Calculated properties

At the r²SCAN level, VFe$_{6}$Pd$_{12}$ (R-3, No. 148) shows a nearest neighbours (Fe–Pd) of 2.63 Å, a nearest neighbours (Pd–Pd) of 2.66 Å and a nearest neighbours (V–Pd) of 2.73 Å.
At the r²SCAN level, Y$_{2}$ZrZn (P4/mmm, No. 123) shows a plasma frequency of 2.37 eV, a rms Fermi velocity of 2.82 ×10⁵ m/s, a resistivity times mean free path of 26.6 ×10⁻¹⁶ Ω m², a lowest plasma frequency of 1.94 eV, a highest plasma frequency of 2.55 eV and a resistivity times mean free path along best axis of 22.8 ×10⁻¹⁶ Ω m².